Computed values

We ran ωB97M-V with measured sublimation enthalpies and rev-vdW-DF2's formation energy of the solid on the net reaction TaBr5 (gas) + 9/2 SiH2Cl2 (gas) ⟶ TaSi2 (solid) + 5/2 SiBr2 (gas) + 9 HCl (gas) (remark: this method missed its lab check) and found that its ΔH_298K for the reaction is 8.30 eV. When the reaction O-H* + SiBr4 → O-SiBr3* + HBr (first ligand exchange) on hydroxylated α-Al2O3(0001), with 15.3 bridging OH per nm² (simulation cell of area 1.37 nm²) is calculated with transition-state theory on r2SCAN+rVV10 (remark: this method missed its lab check on barriers), the log10 of the first-order rate constant in s⁻¹ for barrier crossing from the adsorbed state at 300 °C is 3.9 and the log10 of the first-order rate constant in s⁻¹ for barrier crossing from the adsorbed state at 400 °C is 5.2. We ran ωB97M-V//r2SCAN+rVV10 on the etch step (*N)2SiF2 + HCl(g) → (*N)SiClF2 + *NH (HCl breaking the Si-N back bond; once the site has reacted with 1 HF; the site also has a dative bond to *NH2) on β-Si3N4(0001) surface with 6.0 NH2 and 6.0 NH groups per nm² (cell area 1.50 nm²) (remark: r2SCAN+rVV10 missed its lab check on barriers; a higher saddle may lie on the way; a lower path may exist) and found that its activation barrier relative to the adsorbed state is 2.90 eV, its E_TS relative to the separated reactants is 1.99 eV and its activation barrier in the reverse direction is 1.82 eV. We ran PBEsol on r2SCAN+rVV10 geometries on perovskite SrTiO3 with 3 Nd for Sr and 3 Al for Ti in 8 formula units (one quasi-random cell, stress-free, space group P1, pseudocubic axes a ≤ b ≤ c) (remark: not checked against measurements) and found that its mean Born effective charge Z*_aa of Sr is 2.57 e, its mean Born charge of strontium in the b direction is 2.54 e, its mean strontium Born dynamical charge along c is 2.77 e, its mean Born effective charge Z*_aa of Nd is 4.06 e, its mean Born charge of neodymium in the b direction is 4.23 e and its mean neodymium Born dynamical charge along c is 4.04 e. We ran RPBE//r2SCAN+rVV10 on the removal of one surface atom as PdF2(g) on initially bare Pd(111), after adsorbing 22.9 F per nm² (0.79 nm² cell) (remark: not checked against measurements; a rebuilt layer, which a real surface needn't reach; an upper bound; its electronic state is in doubt; r2SCAN+rVV10's magnetism here may be an artefact) and found that its energy of removal at the most favourable site found, using surface ligands where any are needed is 0.90 eV. We ran HSE06 hybrid DFT on Ge on Si's site near the interface of SiO2 on Si0.75Ge0.25(001) strained to Si (within a-SiO2, 2.2 Å beyond interface 1, first shell of 4 O) (remark: one site in one model) and found that its total spin magnetic moment (q = 0) is 0.00 μ_B, its d_min of the Ge atom (bond to O, q = 0) is 1.742 Å and its IAO atomic charge of Ge for the defect in charge state 0 is 1.24 e. We ran HSE06 hybrid DFT on bismuth incorporated on the lanthanum sublattice in A-type La2O3 (charge +1, spin 1/2, about C3v symmetry, nucleus: O with 1 Bi at 2.14 Å and 3 La at 2.42 to 2.43 Å, 2.75 Å from the atom with the most spin) (remark: this charge is never the stable one) and found that its l = 1 component of the spin population in the atom's PAW sphere is -0.001 electrons. When S on Si's site next to Sn on Si's site in diamond cubic Si (space group Fd-3m) (charge +1, spin 1/2, about C3v symmetry, nucleus: Si with 4 Si at 2.36 Å, 5.85 Å from the atom with the most spin, mean of 3 alike) is calculated with DD-PBE0 on HSE06 geometries (remark: probably depends on the cell's size; the isotropic part lacks core polarization), the ²⁹Si isotropic hyperfine coupling constant is -13.6 MHz and the anisotropic HF interaction constant b for ²⁹Si (defined by A∥ = a + 2b) is -0.35 MHz. We ran HSE06 hybrid DFT on Hf on C's site in C (space group Fd-3m) (charge +1, spin 1/2, about Cs symmetry, nucleus: C with 4 C at 1.51 to 1.55 Å, 2.19 Å from the atom with the most spin, mean of 2 alike) and found that its ¹³C hyperfine A-tensor eigenvalue closest to zero is 4.81 MHz, its principal ¹³C hyperfine coupling constant of intermediate magnitude is 4.99 MHz, its principal ¹³C hyperfine coupling constant of largest magnitude is 11.9 MHz and its core polarisation term of the ¹³C isotropic HFCC is -1.91 MHz. When a complex of a substitutional bismuth atom and a substitutional carbon atom in Ge (at the measured lattice, charge -1, atom: C with 3 Ge at 1.98 to 2.00 Å, part of the defect) is calculated with r2SCAN meta-GGA, the ground-state partial charge on carbon from Bader analysis is -1.24 e. We ran r2SCAN on HSE06 geometries on N on O's site next to interstitial H in α-quartz GeO2 (space group P3121) (charge +1, spin 1/2, about C1 symmetry, nucleus: Ge with 3 O at 1.71 to 1.73 Å and 1 N at 1.91 Å, 1.91 Å from the atom with the most spin, mean of 2 alike) and found that its ⁷³Ge NQCC (eQV_zz/h) is -39.3 MHz and its integrated spin magnetization in the atom's Voronoi volume is -0.009 electrons. When Zn-substituted polar orthorhombic Hf0.5Zr0.5O2 with Zn on 3.12% of cation sites and 1.56% of the O sites vacant to compensate it ((001) epitaxial film, biaxial strain of -2%, alloy modelled by one Zr16Hf15ZnO63 SQS, spatially uniform switching via a tetragonal structure) is calculated with DFT-LDA (remark: the same calculation in r2SCAN+rVV10 missed its lab check; real films switch at far lower fields), the intrinsic E_c from the steepest slope of the path (forward) is 10.8 MV/cm and the backward-switching intrinsic E_c, from the steepest gradient of the energy–polarization path is 9.2 MV/cm. When F⁻-assisted H2O2 oxidation of the Si–H bond in Si(SiH3)2(OH)-H in water (Si cluster model) (multi-step oxidation pathway, 3 extra explicit waters, 1 mol L⁻¹ pre-associated etchant) is calculated with LC-ωPBE-D3(BJ)/SMD//B3LYP-D4 (remark: this method missed its lab check), the ΔG‡ at 25 °C (maximum rise in G from the reactants or any prior minimum) is 116.1 kJ/mol and the per-bond log10 TST rate (rate in s⁻¹) for 1 M preassociated etchant at T = 25 °C is -7.5. We ran HSE06 hybrid DFT on wz-GaN:Sr,Si with 25% Sr and 25% Si as percentages of all cation sites (cell and ions relaxed to zero stress, single Ga24Sr12Si12N48 SQS cell) (remark: this method missed its lab check) and found that its calculated energy band gap (counting any defect levels) is 2.02 eV. When the band of the umbrella of CH3 bonded to C (3 modes per cell) at the reacting site after the step AsH2C(CH3)3(g) → AsHC(CH3)3* + H* (at two bonded surface atoms (bare Al and bare As)) on uncovered AlAs(110) surface (simulation cell of 1.4 nm²) is calculated with r2SCAN+rVV10 (remark: not checked against measurements; the product may have lower forms), the infrared intensity per cell for polarization perpendicular to the surface is 4.5 km/mol. When the reaction Al(CH3CH(CH2)CH3)(hfac)* → Al(hfac)* + CH3CH(CH2)CH3* on Al/Cu-terminated η2-CuAl(001) (axes b < c < a) (hfac: hexafluoroacetylacetonate) is calculated with r2SCAN+rVV10//rev-vdW-DF2 (remark: this method puts whole depositions too far uphill), the reaction energy for separately adsorbed reactants and products is 0.83 eV.